First-principles data

K5InSe4 in Pbca, (100) surface / r²SCAN+rVV10 / surface energy per unit area: 0.32 J m⁻²
Ba4PdP2 in I-42d, (112) surface / r²SCAN+rVV10 / surface energy per unit area: 0.67 J m⁻²
(02-21)-oriented Ti4Hg3SrO12 surface in R-3, no. 148 / r2SCAN / surface energy per unit area: 1.17 J m⁻²
(10-12)-oriented V4N5 surface in P6_3/mmc, no. 194 / PBEsol / surface energy per unit area: 2.83 J m⁻²
(121)-oriented LaC2 surface in Immm, no. 71 / r²SCAN+rVV10 / surface energy per unit area: 1.11 J m⁻²
(0001)-oriented PtTe surface in R-3m, no. 166 / r²SCAN+D4 / surface energy per unit area: 0.21 J m⁻²
(010)-oriented Al3Au9Sm2 surface in C2/c, no. 15 / r2SCAN / surface energy per unit area: 1.13 J m⁻²
(001)-oriented SnHgS surface in P2_1/m, no. 11 / r²SCAN+rVV10 / surface energy per unit area: 0.27 J m⁻²
NiAlGe in F-43m, (111) surface, no spin / r2SCAN / surface energy per unit area: 1.42 J m⁻²
(10-14)-oriented Hf5CoPrBa5O18 surface in R3, no. 146, NM calculation / r²SCAN+rVV10 / surface energy per unit area: 1.37 J m⁻²
(C2H6)(CH4)(HCl)2(PCl2F) in P1, no. 1, (001) surface plane / r²SCAN+rVV10 / surface energy per unit area: 0.07 J m⁻²
(001)-oriented SeCl2 surface in P2_12_12_1, no. 19 / r²SCAN+D4 / surface energy per unit area: 0.08 J m⁻²
(100)-oriented LuB12 surface in Fm-3m, no. 225 / r2SCAN / surface energy per unit area: 2.71 J m⁻²
(11-23)-oriented In2AgNaSe4 surface in R-3m, no. 166 / r²SCAN+rVV10 / surface energy per unit area: 0.55 J m⁻²
(111)-oriented InO surface in Pbca, no. 61 / r2SCAN / surface energy per unit area: 0.95 J m⁻²
(010)-oriented ReWTa2 surface in Cmmm, no. 65 / r2SCAN / surface energy per unit area: 2.99 J m⁻²
(10-1)-oriented ordered TlAgTe0.5S0.5 surface in P2_1/m, no. 11 / r2SCAN / surface energy per unit area: 0.25 J m⁻²
(0001)-oriented BaGeTeO6 surface in P312, no. 149 / r2SCAN / surface energy per unit area: 0.94 J m⁻²
(100)-oriented Cd2MgRbCsTe4 surface in Ima2, no. 46 / r²SCAN+rVV10 / surface energy per unit area: 0.28 J m⁻²
(110)-oriented wolframite-type VFeO4 surface in P2/c, no. 13 / r²SCAN+U / surface energy per unit area: 0.92 J m⁻²
(001)-oriented CuNaO2 surface in Amm2, no. 38 / r²SCAN+U (remark: may be polar) / surface energy per unit area: 0.48 J m⁻²
(0001)-oriented Al3Mg surface in R-3m, no. 166 / r2SCAN / surface energy per unit area: 0.79 J m⁻²
Mn3N in P6322, (11-21) surface / r2SCAN / surface energy per unit area: 1.58 J m⁻²
(100)-oriented ordered ScGa0.5Al0.5 surface in Amm2, no. 38 / r2SCAN / surface energy per unit area: 1.41 J m⁻²